DFT results

Compound & Symmetry & Case & Theory & Remark & Result \\
\hline
amorphous In-Ga-O with In:Ga = 1:5 & - & Ga atom (bonded to 5 O at 1.87 to 1.98 Å), defect-free, melt-quenched sample 3 & r²SCAN with semicore states & such values missed their lab check; a learned potential made the glass; the sign means little, as η is near 1 & quadrupole coupling C_Q of ⁷¹Ga 16.3 MHz \\
Si2N2O & Cmc2_1 & N(O)–Al(Si) complex, lowest formation energy configuration for each q & DFT-HSE06 & the pair may not be bound; not checked against measurements & relaxation volume (charge -1, Fermi level at the valence band top) 11.0 Å³; relaxation volume (charge -1, Fermi level at the conduction band bottom) 1.8 Å³ \\
α-Ga2O3 (R-3c) with Mo on 6.25% of the Ga sites (2.6×10²¹ cm⁻³) & - & periodic array of neutral dopants, at the undoped r2SCAN lattice, no spin-orbit coupling & LAK on r²SCAN geometries & not checked against measurements & calculated band gap of the undoped host 3.833 eV \\
reaction Ir(cod)(Cp)* → Ir(cyclo[CCH2CH2CHCHCH2CH2CH])(Cp)* + H* on Ir(211) precovered with 7.7 NH per nm² & - & 1.82 nm² cell, cod: 1,5-cyclooctadiene & harmonic transition-state theory on RPBE//rev-vdW-DF2 & an adsorbate's ring lies on the surface, and has nearly left its metal; may be too fast, as any rise to the separated fragments isn't counted; the reactant is unbound in this method, so this means little & log10 of the forward rate constant in s⁻¹ (200 °C) 13.0; log10 of the forward rate constant in s⁻¹ (300 °C) 13.1; log10 of the forward rate constant in s⁻¹ (400 °C) 13.1 \\